## Cl on the Si site at the Σ11 (113)[1-10] symmetric tilt grain boundary in fluorite NiSi2, Si substitutional site, 1.4 Å off the boundary plane, 1 solute/0.72 nm²
r²SCAN results
remark: not checked against measurements
solute segregation energy, referenced to a substitutional site in bulk NiSi2 (negative values favour segregation): -0.85 eV